ωB97M-V//ωB97X-D3(BJ) run on gas-phase ion-pair formation e⁻ + BMe2(NMe2) → BMe2⁺ + NMe2⁻ + e⁻ (remark: not checked against measurements) finished: thermodynamic threshold energy at 0 K = 10.71 eV
HSE06 on r²SCAN geometries run on a-In–Ga–Zn–O with cation ratio In:Ga:Zn = 1:1:2, In atom (bonded to 5 O and 1 H; to 5 O without the defect; 1.90 Å from the defect) at interstitial H (charge -1; as H on metal; nearest metals Zn at 1.7 Å, In at 1.9 Å, Zn at 2.3 Å, Zn at 2.9 Å and Ga at 3.1 Å) (remark: such values missed their lab check, which had only other elements; a learned potential made the glass; usually not the lowest form at this charge; includes a lasting rearrangement of the glass) finished: ¹¹⁵In quadrupolar coupling constant C_Q = -178 MHz
r2SCAN run on antipolar Pbca-ZrO2 with 6.25% of the host cations replaced by germanium, polar-phase (001) in-plane lattice, ε_∥ = +3%, this phase in its lowest-energy epitaxial orientation, single quasirandom Zr30Ge2O64 supercell (remark: not checked against measurements) finished: energy difference with respect to the film in the monoclinic phase = 140.1 meV per formula unit
r2SCAN run on amorphous Ga-Zn oxide (Ga:Zn = 5:1), O atom (bonded to 1 Ga and 2 Zn; to 2 Ga and 1 Zn without the defect; 2.34 Å from the defect) at interstitial H (charge -1; as a hydroxyl; nearest metals Ga at 2.4 Å, Ga at 2.4 Å, Zn at 2.9 Å, Ga at 2.9 Å and Ga at 3.3 Å) (remark: such values missed their lab check; a learned potential made the glass; metals trap two of the electrons, and in HSE06 such forms are almost never as stable as charge +1) finished: ¹⁷O quadrupole coupling constant (C_Q) = 4.91 MHz, quadrupolar asymmetry parameter η_Q = 0.11
PBEsol run on Mo (Im-3m, no. 229), indium as a solute on the (110) face, unreconstructed vicinal (5 4 -1) surface, steps along [1-11], terrace width 11.5 Å, one In per 8.1 Å of step length, In adatom attached to the step finished: height relative to the unrelaxed step edge = 0.08 Å, in-plane offset Δx from the unrelaxed step edge in the step-down direction = 2.58 Å, minimum In-Mo distance = 2.82 Å
r²SCAN+rVV10 run on HfO2:(Al,F) in the polar Pca2₁ phase, 3.12% cation-site Al and 1.56% anion-site F, 0 GPa, Hf31AlO63F quasirandom supercell, single configuration (remark: not checked against measurements) finished: bulk modulus (Voigt–Reuss–Hill average) = 219 GPa, shear modulus (Voigt–Reuss–Hill average) = 116 GPa
RPBE//rev-vdW-DF2 run on the reaction Al(CH3)F2* → AlF2* + CH3* on Al-terminated Al3Ti(110) finished: E_a from the adsorbed reactant = 0.50 eV, transition-state level on the energy profile, with the gas-phase reactant as zero = -0.69 eV
r2SCAN run on bcc Mo(110) / 7 atomic planes of Ta-terminated WC-type TaN(0001) / bcc Mo(110) junction, listed bottom to top, 15:14:15 surface-cell match, strain ≤ 0.9%, close-packed rows parallel (remark: this method missed its lab check; an idealized interface; it has moments that may be an artifact) finished: thermodynamic work of adhesion, upper molybdenum on TaN = 5.78 J m⁻²
RPBE-D3//r²SCAN+rVV10 run on HF adsorbed on bare tetragonal SrTiO3(001), TiO2-ended, coverage 0.83 per nm², intact (remark: not checked against measurements; the real surface's reconstruction is left out; at best metastable, as a reacted form is lower in r2SCAN+rVV10) finished: adsorption energy, negative when adsorption is favourable = -0.50 eV
r2SCAN run on amorphous Ga-Zn oxide (Ga:Zn = 1:5), Zn atom (neighbours O at 1.93, 2.06 and 2.10 Å; nearest metal Zn at 2.90 Å; 1.84 Å from the defect) with the most spin in its sphere at an O vacancy (charge +1; the missing O was bonded to 4 Zn; nearest metals Zn at 1.8 Å, Zn at 2.3 Å, Zn at 2.5 Å, Zn at 2.7 Å and Zn at 3.1 Å) (remark: a learned potential made the glass; it may ionize in a larger cell; this form is never the stable one in HSE06) finished: site-projected s spin magnetisation (PAW sphere) = 0.116 electrons, α minus β p-electron population in the atom's PAW sphere = 0.061 electrons, local d spin magnetization in the PAW sphere = -0.009 electrons
r²SCAN+rVV10 run on adsorbed NH2 on unpassivated Ge(100) with a p(2×2) buckled-dimer reconstruction, molecularly adsorbed at 0.78 per nm² finished: adsorbate charge state from Bader charge analysis (net charge, electron gain negative) = -0.49 e, vacuum level shift upon adsorption = -0.23 eV, absolute Hirshfeld spin moment of the adsorbate = 0.01 μB
HISS run on interstitial H near the interface of nitrided SiO2 on 4H-SiC(11-20), 1.5 Å from interface 2 in a-SiO2, bonded to 1 N for q = +1 and to 1 Si for q = -1 (remark: one site in one model; one charge is only metastable; the defect moves or rebonds away from this site; its depth differs with its charge; the same calculation in HSE06 missed its lab check) finished: E(+1/0) − E_V in terms of the 4H-SiC valence band edge = 3.89 eV
HSE06 on r²SCAN geometries run on a-In–Ga–Zn–O with cation ratio In:Ga:Zn = 2:2:1, Ga atom (bonded to 4 O at 1.83 to 1.88 Å) (the lower in coupling of 2 such), pristine, quenched model 1 (remark: such values missed their lab check; a learned potential made the glass) finished: nuclear quadrupole coupling constant C_Q of ⁷¹Ga = -18.9 MHz
r2SCAN run on a-InGaZnO4 model prepared by cooling at 3 K/ps, O atom (bonded to 1 In, 1 Ga and 2 Zn; 2.49 Å from the defect) at interstitial H (charge -1; as H on metal; nearest metals Zn at 1.7 Å, In at 2.0 Å, Ga at 2.4 Å, Zn at 3.0 Å and Ga at 3.1 Å) (remark: not checked against measurements; a learned potential made the glass; usually not the lowest form at this charge; without the cell's charged background, about 0.2 eV higher per unit of positive charge; with the core hole its sign may differ) finished: O 1s XPS binding energy shift (initial-state approximation) referenced to the mean of all O sites in the defect-free film = 0.77 eV, O 1s binding energy shift in the initial-state approximation, relative to the same atom without the defect = -0.30 eV
r2SCAN run on w-AlN, (0001) film, equibiaxial strain +1% (tensile positive) (remark: the same calculation in r2SCAN+rVV10 missed its lab check) finished: kt² = 8.5 %
r²SCAN-D4//ωB97X-D3(BJ) run on reaction IrO2H2(g) → IrO2H(g) + H(g) (remark: not checked against measurements) finished: bond dissociation energy at 0 K = 2.03 eV
ωB97M-V//ωB97X-D3(BJ) run on gaseous CH2FCH2F, name: 1,2-difluoroethane finished: F 2p weight in the hole orbital created by vertical ionization = 52 %, C 2p weight in the hole orbital created by vertical ionization = 32 %, H 1s weight in the hole orbital created by vertical ionization = 13 %, root-mean-square (RMS) radius of the orbital from which the electron is removed in vertical ionization = 1.6 Å
r²SCAN+rVV10 run on orthorhombic ZrO2 (space group Pbca, antipolar), epitaxially strained to the (111) plane of the polar phase at -3% biaxial strain, in its own lowest-energy orientation (remark: not checked against measurements) finished: ΔE vs. polar Pca21 film = -23.8 meV per formula unit
r²SCAN+rVV10 run on amorphous SiO2 surface carrying 4.1 × 10¹⁴ OH/cm², band of the wag of CH2 bonded to C and Si (mixed with the rock of CH3 bonded to C; one mode per cell) at the reacting site after the step O-H* + Si(nPr)(OMe)3 → O-Si(nPr)(OMe)2* + MeOH, cell area 1.5 nm² (remark: such values missed their lab check in r2SCAN+rVV10; one small patch, and a learned potential made the glass; the product may have lower forms) finished: harmonic frequency = 1231 1/cm
r²SCAN+rVV10//rev-vdW-DF2 run on cyclo[CH2CH2CH2CH2CH2CH2CHCH] ring adsorbed on Si-terminated PtSi(011) (b < a < c setting) (remark: the same calculation in rev-vdW-DF2 missed its lab check) finished: surface binding energy of the adsorbate, E_b (negative if bound) = -2.23 eV, ΔE_f [CH4(g)/H2(g) reference] = 5.50 eV
HSE06 run on interstitial H in amorphous In-Ga oxide (In:Ga = 1:2), mean over 4 sites with 1 In + 2 Ga around the hydroxyl's O, Fermi level at the conduction band minimum, against ½H2 (remark: a learned potential made the glass; not checked against measurements) finished: formation energy in charge state +1 = -0.38 eV
r²SCAN+rVV10//rev-vdW-DF2 run on elementary step C2H4* + * → CH2CH* + H* on NiSi2(111) with Si termination (remark: not checked against measurements) finished: Δ_rE for separately adsorbed species = 0.36 eV
RPBE//r²SCAN+rVV10 run on otherwise H-covered Si(001)-2×1, with one Ga atom in the nearest like top site that isn't bonded to the site, reaction Cl* + H* → HCl(g) (recombinative desorption) at the two atoms of one dimer (Si-Cl and Si-H), no H on Ga, 2.36 nm² cell (remark: not checked against measurements) finished: E_rxn to fully separated products = 2.46 eV, energy of reaction to the adsorbed products (desorption not included) = 2.51 eV, desorption energy of the gas-phase product = -0.05 eV
r²SCAN on r²SCAN+rVV10 geometries run on a-SiN:H ([H] = 20 at.%, cell composition Si44N62H26), reaction Si-H + HF → Si-F + H2 of one molecule with one Si-H bond, for one representative 1.47 Å bond, attacked Si with Si–H 1.47 Å and Si–N 1.72, 1.75 and 1.85 Å, leaving H bonded to 1 Si (remark: barely checked against measurements; the glass is a bond-switching model; other bonds change too; probably about 0.2 eV too low, to judge by coupled cluster on molecules) finished: E_a (from the molecule's lowest state next to the bond) = 1.40 eV